{"compound": "α-Al2O3", "space_group": "No. 167", "system": "Cl_O–Ge_Al center, q = +1, S = 1/2, approximately C1 symmetry", "method": "PBEsol on HSE06 geometries", "remark": "this charge is never the stable one", "spin population summed over all Al atoms [electrons]": 0.03, "spin population summed over all Cl atoms [electrons]": 0.07, "spin population summed over all Ge atoms [electrons]": 0.36, "spin population summed over all O atoms [electrons]": 0.54}